DFT results

When Y₃MgC in Pm3̄m is calculated with r²SCAN, the average Bader charge of Y is 1.36 e, the average Bader charge of Mg is -1.59 e and the average Bader charge of C is -2.49 e.

We ran r²SCAN on LaYAg₄ in Cmmm and found that its average Bader charge of La is 1.42 e, its average Bader charge of Y is 1.66 e and its average Bader charge of Ag is -0.77 e.

When VWC in P3m1 is calculated with r²SCAN, the average Bader charge of V is 1.19 e, the average Bader charge of W is 0.52 e and the average Bader charge of C is -1.71 e.

When C₁₀H₂₄Ga₂I₆P₂ in P1̄ is calculated with r2SCAN+rVV10, the average Bader charge of Ga is 1.01 e, the average Bader charge of C is -0.39 e, the average Bader charge of P is 1.70 e, the average Bader charge of H is 0.05 e and the average Bader charge of I is -0.44 e.

When C6H6N4 in P21/c is calculated with r2SCAN+rVV10, the average Bader charge of C is 0.64 e, the average Bader charge of H is 0.24 e and the average Bader charge of N is -1.33 e.

When AlB2-type ThNi₂ is calculated with r²SCAN, the average Bader charge of Th is 1.63 e and the average Bader charge of Ni is -0.82 e.

We ran r²SCAN on K2BeS2 in Ibam and found that its average Bader charge of K is 0.80 e, its average Bader charge of Be is 1.67 e and its average Bader charge of S is -1.64 e.

We ran r2SCAN+U on CaFeSnF₆ in P4₂nm and found that its average Bader charge of Ca is 1.69 e, its average Bader charge of Fe is 1.60 e, its average Bader charge of Sn is 1.66 e and its average Bader charge of F is -0.82 e.

When RbNpN₂ in C2/m is calculated with r²SCAN, the average Bader charge of Rb is 0.78 e, the average Bader charge of Np is 2.18 e and the average Bader charge of N is -1.48 e.

We ran r2SCAN+rVV10 on Hg₃Br₅F in P1̄ and found that its average Bader charge of Hg is 0.81 e, its average Bader charge of Br is -0.35 e and its average Bader charge of F is -0.68 e.

When TlMnVF6 in C2 is calculated with r2SCAN+U, the average Bader charge of Tl is 0.93 e, the average Bader charge of Mn is 1.65 e, the average Bader charge of V is 2.11 e and the average Bader charge of F is -0.78 e.

When Ca₂YVO₆ in P2₁/c is calculated with r²SCAN, the average Bader charge of Ca is 1.59 e, the average Bader charge of Y is 2.19 e, the average Bader charge of V is 2.41 e and the average Bader charge of O is -1.30 e.

We ran r²SCAN on Y₃Mg₃PtAl₂ in P6̄2m and found that its average Bader charge of Y is 1.51 e, its average Bader charge of Mg is 1.38 e, its average Bader charge of Pt is -3.59 e and its average Bader charge of Al is -2.54 e.

We ran r2SCAN+rVV10 on LaAgTe2 in P21/c and found that its average Bader charge of Ag is 0.06 e, its average Bader charge of La is 1.73 e and its average Bader charge of Te is -0.90 e.

When Ti8ZnBi2 in C2/m is calculated with r²SCAN, the average Bader charge of Ti is 0.52 e, the average Bader charge of Zn is -1.35 e and the average Bader charge of Bi is -1.42 e.

We ran r2SCAN+rVV10 on AuInBi in C2/m and found that its average Bader charge of Au is -0.92 e, its average Bader charge of In is 0.67 e and its average Bader charge of Bi is 0.25 e.